{"formula": "SrCaMg4Pt2", "sg": "Pm", "xc": "HSE06", "volume per atom [Å^3/atom]": 24.0}
{"formula": "Ir4Rh3", "sg": "I4/mmm", "case": "(101) surface, thickness t = 8.0 Å", "xc": "PBEsol", "mean density of states in a window of roughly ±0.2 eV centred on EF [states/eV per atom]": 1.384}
{"formula": "Rb3FeO3", "sg": "C2/m", "case": "substitutional F impurity at the O site (F_O) (5-fold site), substituted fraction x = 1/12", "xc": "HSE06", "calculated maximum bandgap in the neighbourhood of the Fermi energy [eV]": 2.460, "calculated electronic gap between occupied and empty levels [eV]": 2.460, "net spin magnetic moment per cell [μ_B]": 1, "maximum local spin moment [μ_B]": 3.860}
{"formula": "rubidium hexafluorobismuthate", "sg": "R-3", "case": "(11-20) surface, thickness t = 3.9 Å", "xc": "HSE06", "remark": "doubtful: it includes the strain energy of another functional's geometry", "surface energy σ [J/m2]": 0.07}
{"formula": "SnGeSi10", "sg": "P3m1", "case": "Al substituting for Si (site 9 of 10), 1 in 40", "xc": "BEEF-vdW", "remark": "doubtful: it includes the strain energy of another functional's geometry", "ΔE_sub [eV]": 0.25}
{"formula": "Ta2Mo4BC3", "sg": "Amm2", "xc": "r2SCAN", "ΔEf [eV per atom]": 0.02}
{"formula": "Co2Ni3Al2", "sg": "C2/m", "case": "(110) surface, 9.8 Å film", "xc": "r2SCAN", "remark": "doubtful", "E_vac − EF [eV]": 4.38}
{"formula": "MgCdHg2S4", "sg": "I-42m", "case": "substitutional Tl impurity at the Cd site (Tl_Cd), substituted fraction x = 1/8", "xc": "PBEsol+D3", "remark": "doubtful: the moment doesn't fit the electron count, so bands are partly filled on this k-mesh", "net spin magnetic moment per cell [μ_B]": 0.750, "maximum local spin moment [μ_B]": 0.167}
{"formula": "FeOs3In12", "sg": "Amm2", "xc": "AM05", "volume per atom [Å^3/atom]": 21.8}
{"formula": "Ag3Cu3Sn2", "sg": "P4mm", "case": "substitutional Cd impurity at the Sn site (Cd_Sn) (next to 4 Ag and 8 Cu), substituted fraction x = 1/8", "xc": "r2SCAN", "lattice parameter along the a axis [Å]": 4.114, "c [Å]": 7.768, "⟨dNN⟩ (dopant site, 12-fold coordination) [Å]": 2.828, "volumetric strain based on volume per atom [%]": -0.562}
{"formula": "strontium hafnate", "sg": "R-3", "experimental value": "SrHfO3 (cubic perovskite, Pm-3m): band gap = 6.1 eV", "xc": "GW (G0W0@PBEsol)", "calculated maximum bandgap in the neighbourhood of the Fermi energy [eV]": 6.037, "calculated electronic gap between occupied and empty levels [eV]": 6.037}
{"formula": "Ba2MgH6", "sg": "Fm-3m", "case": "(111) surface, thickness t = 4.6 Å", "xc": "TASK", "IP [eV]": 4.07}
{"formula": "ZrMoSe4", "sg": "Cm", "xc": "r²SCAN+D3(BJ)", "ΔEf [eV per atom]": -1.02}
{"formula": "Pd4Pt4Sn", "sg": "I4/mmm", "xc": "SevenNet-l3i5 (machine-learned potential)", "ΔEf [eV per atom]": -0.21}
{"formula": "CrN", "sg": "P63/mmc", "case": "(11-20) surface, 4.0 Å film", "xc": "LDA", "remark": "doubtful: it includes the strain energy of another functional's geometry", "surface energy σ [J/m2]": 3.31}
{"formula": "Ni5GaSe2", "sg": "I4/mmm", "case": "2D sheet, 2-layer-thick film", "xc": "r2SCAN", "mean density of states in a window of roughly ±0.2 eV centred on EF [states/eV per atom]": 0.483}
{"formula": "ZnNa2SiSe4", "sg": "Fmm2", "xc": "SevenNet-l3i5+D3(BJ) (machine-learned potential)", "volume per atom [Å^3/atom]": 25.8}
{"formula": "Rb2CuAuCl6", "sg": "I4/mmm", "case": "(100) surface, thickness t = 10.5 Å", "xc": "LDA", "IP [eV]": 6.08}
{"formula": "chalcopyrite copper gallium telluride", "case": "substitutional Zn impurity at the Ga site (Zn_Ga), substituted fraction x = 1/8", "xc": "r2SCAN", "lattice parameter along the a axis [Å]": 6.008, "c [Å]": 12.07, "⟨dNN⟩ (dopant site, 4-fold coordination) [Å]": 2.634, "volumetric strain based on volume per atom [%]": -0.405}
{"formula": "Ba2Sr2Cu", "sg": "P4/mmm", "xc": "HSE06", "mean density of states in a window of roughly ±0.4 eV centred on EF [states/eV per atom]": 0.902}
{"formula": "KClF2", "sg": "R-3m", "case": "(11-20) surface, thickness t = 6.5 Å", "xc": "LDA", "remark": "doubtful: it includes the strain energy of another functional's geometry", "surface energy σ [J/m2]": 0.20}
{"formula": "Hf3TiP4", "sg": "P3m1", "case": "(11-20) surface, thickness t = 9.0 Å", "xc": "rev-vdW-DF2", "mean density of states in a window of roughly ±0.2 eV centred on EF [states/eV per atom]": 0.540}
{"formula": "HfTi2SiO8", "sg": "Imm2", "xc": "N12-SX", "calculated energy band gap [eV]": 3.53}
{"formula": "TiTa2WN4", "sg": "P3m1", "xc": "rMS-RPBEl", "mean density of states in a window of roughly ±0.4 eV centred on EF [states/eV per atom]": 0.240}
{"formula": "K4TlInCl6", "sg": "C2/m", "xc": "N12-SX", "formation energy referenced to the Immm phases of K2TlCl3 and K2InCl3 [meV/atom]": -0.030}
{"formula": "MgZn3Se4", "sg": "P-43m", "case": "neutral Zn-site vacancy (V_Zn), 32-site supercell", "xc": "r2SCAN", "average displacement of first-nearest-neighbor atoms away from the defect site [Å]": -0.066, "largest displacement magnitude among host-lattice atoms [Å]": 0.119}
{"formula": "Ti5GeSi2", "sg": "Fmmm", "case": "neutral N in an interstitial position (N_i), 32-site supercell", "xc": "r2SCAN", "mean density of states in a window of roughly ±0.4 eV centred on EF [states/eV per atom]": 0.870}
{"formula": "Pd2BiO4", "sg": "P-1", "xc": "v2-sregTM", "mean density of states in a window of roughly ±0.4 eV centred on EF [states/eV per atom]": 0.223}
{"formula": "RbLiZnO2", "sg": "I-4m2", "case": "(100) surface, 7.0 Å film", "xc": "mBEEF", "IP [eV]": 4.56}
{"formula": "SrCa5Se6", "sg": "C2/m", "case": "(010) surface, thickness t = 6.3 Å", "xc": "r²SCAN+D3(BJ)", "IP [eV]": 4.17}
{"formula": "Zn4Se3Te", "sg": "Amm2", "case": "neutral Zn-site vacancy (V_Zn) (next to 2 Se and 2 Te), 32-site supercell", "xc": "r2SCAN", "average displacement of first-nearest-neighbor atoms away from the defect site [Å]": -0.163, "largest displacement magnitude among host-lattice atoms [Å]": 0.226}
{"formula": "Ti3Sb", "sg": "Pm-3m", "case": "(111) surface, 4.7 Å film", "xc": "HSE06", "mean density of states in a window of roughly ±0.2 eV centred on EF [states/eV per atom]": 0.778}